Calculations on orthorhombic intermetallic NaSr2Ga7 [C222, No. 21] with r2SCAN yield a cell volume per atom of 22.0 Å³ per atom.
With r²SCAN+rVV10, we obtain for MgZnSn2As4 [I-4] a cell volume per atom of 26.1 Å³ per atom.